Computed values

the reaction RhCl(PF3)2* → Rh(PF3)2* + Cl* on Rh(111) precovered with 5.1 O per nm² (1.57 nm² cell) was studied in optB88-vdW//rev-vdW-DF2 (remark: the same calculation in rev-vdW-DF2 missed its lab check on clean surfaces' barriers; the barrier may be too high, as the path starts above the reactants' lowest state), where its energy barrier for the surface reaction from the adsorbed initial state equals 0.45 eV, its ETS relative to the gas-phase reactant equals -2.33 eV and its ETS(covered) − ETS(clean), both relative to the gas phase equals 1.01 eV. Within HISS, N vacancy close to the GaN(0001)/HfO2 interface (6.2 Å into the GaN from interface 2, the N face, (000-1), of GaN against HfO2, at a site bonded to 4 Ga, Fermi level at the VBM of GaN, against N2 molecules) (remark: one site in one model; not checked against measurements) is found to have an E_f (q = +3) of -1.00 eV, an E_f (q = +2) of 0.09 eV, an E_f (q = +1) of 1.04 eV, an E_f (q = 0) of 4.66 eV and an E_f (q = -1) of 8.26 eV. Within r2SCAN+rVV10, wurtzite AlN alloyed with In and Y at 4.17% and 4.17% of the cation sites, respectively (stress-free, one quasi-random Al44In2Y2N48 cell, uniform polarization reversal through the layered hexagonal structure) (remark: not checked against measurements) is found to have a polarization switching barrier of 240.3 meV per formula unit, an energy difference between the reversed and initial states at fixed dopant positions of 2.4 meV per formula unit and a half of the polarisation reversal 2P_s along the c-axis of 129.8 μC/cm². An O atom (neighbours Ga at 1.80 Å (which has 4 O), Ga at 1.92 Å (5 O), In at 2.16 Å (6 O)) in amorphous In-Ga oxide (In:Ga = 2:1) (defect-free, quenched sample 5, 1 eV broadening, energy scale calibrated to ZnO's measured peak) was studied in r2SCAN with a full core hole (remark: such values missed their lab check; a learned potential made the glass), where its X-ray absorption onset E_onset at the O K edge (0.25 Mb criterion) equals 532.20 eV, its center of gravity of the O K-edge absorption from 528 to 548 eV equals 538.78 eV, its position of the 1st of 3 absorption peaks at the O K edge equals 534.4 eV, its E_peak (O K-edge XAS, 2nd of 3 peaks) equals 540.3 eV and its O K-edge photoabsorption peak location (no. 3 of 3) equals 545.4 eV. Within HISS, O interstitial near the interfaces of HfO2 on SiO2 on Si(110) (1.1 Å into the amorphous SiO2 from interface 1, the upper (110) face of Si against SiO2, bonded to 2 Si at charge 0, bonded to 2 Si at charge -2) (remark: one site in one model; one charge is only metastable; its rebonding leaves an atom further out short of a bond; the defect moves or rebonds away from this site; the same calculation in HSE06 missed its lab check) is found to have a 0/-1 trap level above the silicon valence band edge of 5.25 eV and a 0/-2 trap level above the silicon valence band edge of 3.06 eV. Within r2SCAN, F on O's site next to Y on Hf's site in monoclinic HfO2 (P21/c) (charge 0, on the O site with 3 Hf at 2.04 to 2.14 Å, atom: F with 2 Hf at 2.11 to 2.24 Å, 1 Y at 2.24 Å and 3 O at 2.48 to 2.72 Å, part of the defect) is found to have a ground-state Bader charge of F of -0.79 e. Within PBEsol on HSE06 geometries, Hf on Zr's site next to N on O's site in monoclinic ZrO2 (P21/c) (charge +2, spin 1/2, on the O site with 3 Zr at a mean 2.09 Å, about C1 symmetry, nucleus: Zr with 7 O at 2.03 to 2.29 Å, 3.12 Å from the atom with the most spin) (remark: the isotropic part lacks core polarization) is found to have a b(⁹¹Zr) (axial hf coupling, A∥ = a + 2b) of -3.55 MHz. An O atom (bonded to 3 Ga; 2.91 Å from the defect) at an O vacancy with two H 3.5 and 4.1 Å away (charge 0; as two H on metals; the missing O was bonded to 1 In and 2 Ga; the metals nearest to the vacant site are Ga at 2.0 Å, In at 2.0 Å, Ga at 2.3 Å, In at 3.0 Å and In at 3.5 Å) in amorphous In-Ga-O with In:Ga = 1:2 was studied in r2SCAN (remark: such values missed their lab check; a learned potential made the glass), where its C_Q(¹⁷O) equals 6.00 MHz and its EFG asymmetry parameter η equals 0.89. Within r2SCAN, a free-standing 0.99 nm diameter [10-10] nanowire of Cu2Al3 (P-3m1) (38 atoms per repeat, as Al22Cu16) (remark: not checked against measurements; magnetic here, unlike the bulk, perhaps spuriously) is found to have an energy ΔE above the bulk crystal at T = 0 K with Cu metal as the reservoir for atoms in excess of stoichiometry of 0.548 eV per atom and a surface energy per nominal area at 0 K (excess atoms referenced to Cu metal) of 1.51 J m⁻². An O atom (bonded to 1 In, 1 Ga and 1 Zn; 3.04 Å from the defect) at an O vacancy (charge +2; the missing O was bonded to 2 In and 1 Ga; nearest metals In at 2.3 Å, In at 2.3 Å, Ga at 3.2 Å, Ga at 3.3 Å and Ga at 3.3 Å) in amorphous phase of In-Ga-Zn-O with 1:1:2 cation stoichiometry was studied in HSE06 on r2SCAN geometries (remark: such values missed their lab check; a learned potential made the glass; includes a lasting rearrangement of the glass), where its C_Q(¹⁷O) equals 5.26 MHz. TaF adsorbed on a silicon-terminated TaSi2(10-12) slab precovered with 3.9 chlorine atoms per nm² (1.53 nm² cell) was studied in r2SCAN+rVV10//rev-vdW-DF2 (remark: the same calculation in rev-vdW-DF2 missed its lab check on clean surfaces), where its formation energy E_f with respect to solid tantalum and gaseous HF and H2 equals -1.66 eV and its adsorption energy penalty vs. the clean surface (positive = weaker binding) equals 0.17 eV. Within r2SCAN+rVV10, a shorted FeCAP made of (001)-oriented Pca21 Hf0.5Zr0.5O2 and Mo(110) electrodes (8 cation planes thick, ordered alloy, bcc Mo strained to fit the film, single domain, polarization counted from cubic fluorite, with In in place of all the outermost cations and 1/2 O removed for each outermost cation at its top interface, polarized toward the top interface, at the interface that the polarization points toward) (remark: not checked against measurements; an interface reacted) is found to have an interlayer spacing between the last cation layer of the film and the first electrode layer of 2.53 angstrom, an intralayer buckling of the electrode's 1st layer of 0.25 angstrom, a σ_Bader (electrode half next to the interface) of 3.19 e/nm², an average net charge on the film's outermost oxygen atoms from Bader analysis of -1.08 e and a maximum height of the film's O atoms above its outermost cation plane of 1.34 angstrom.